Calculated properties

compound & system & method & net charge on the reacting H atom from Hirshfeld population analysis of the transition state [e] & post-reaction HOMO level of the slab relative to E_vac (any gaseous by-product removed) [eV] & vacuum-aligned lowest empty level of the slab after reaction and purge of any gaseous product [eV] & shift in the cell's dipole toward the vacuum after the step and purge of any gaseous product, referenced to the pre-step surface [e Å] \\
\hline
α-cristobalite SiO2(101) with 4.9 single silanols per nm² & reaction O-Si(SiCl3)(OH)2* + H2O → O-Si(OH)3* + SiHCl3 (co-reactant's ligand exchange; following O-H* + Si2Cl6 → O-Si(SiCl3)Cl2* + HCl and then O-Si(SiCl3)Cl2* + H2O → O-Si(SiCl3)Cl(OH)* + HCl and then O-Si(SiCl3)Cl(OH)* + H2O → O-Si(SiCl3)(OH)2* + HCl; the grafted Si is bonded to one O of the surface; SiCl3 = trichlorosilyl), 1.63 nm² cell & r²SCAN+rVV10 & 0.17 & -7.81 & -1.54 & 0.22 \\